Simulation summary

- bare W(110) surface, reaction Ta(NtBu)(NMe2)3 → Ta(NtBu)(NMe2)2* + NMe2* (Ta(NtBu)(NMe2)3 = (tert-butylimido)tris(dimethylamido)tantalum), 1.13 nm² surface unit cell: r2SCAN+rVV10 Bader charge on the reacting W atom in the transition state 0.42 e, Bader charge on the reacting Ta atom in the transition state 1.77 e, Bader charge on the reacting N atom in the transition state -1.17 e